- CaSi$_2$B$_2$O$_8$ (P-1), electrons in the conduction band: r²SCAN with spin–orbit coupling highest power factor over relaxation time (with a coefficient of at least 100 microvolt per K, 300 K) 5.2 ×10¹⁰ W/(m K² s)
- BeSiSb$_2$ (I-42d), mobile holes (h⁺): r²SCAN with spin–orbit coupling (remark: The undoped crystal's own electrons and holes change the coefficient by 10 μV/K or more up to 10¹⁸ per cm³ at 600 K and up to 10¹⁹ at 900 K, and the second set's often at heavier doping and lower temperature too. Those values hang on the gap, and on giving electrons and holes the same relaxation time. r2SCAN usually makes a gap too narrow. HSE06 gives these bands a gap of 0.73 eV) Seebeck coefficient at 900 K (doping 1e+18 per cm³) 114 μV/K, Seebeck coefficient at 900 K (doping 1e+19 per cm³) 297 μV/K, Seebeck coefficient at 900 K (doping 1e+20 per cm³) 188 μV/K, Seebeck coefficient at 900 K (doping 1e+21 per cm³) 77 μV/K
- Pu(SeO3)2 (P21/c): r2SCAN meta-GGA rms displacement at 298 K (Pu, a) 0.073 Å, rms displacement at 298 K (Pu, b) 0.075 Å, rms displacement at 298 K (Pu, c) 0.094 Å, rms displacement at 298 K (Se, a) 0.092 Å, rms displacement at 298 K (Se, b) 0.081 Å, rms displacement at 298 K (Se, c) 0.101 Å
- barium thiocyanate (Ba(SCN)$_2$) (C2/c): r2SCAN meta-GGA rms displacement at 298 K (Ba, a) 0.139 Å, rms displacement at 298 K (Ba, b) 0.126 Å, rms displacement at 298 K (Ba, c) 0.134 Å, rms displacement at 298 K (C, a) 0.162 Å, rms displacement at 298 K (C, b) 0.142 Å, rms displacement at 298 K (C, c) 0.164 Å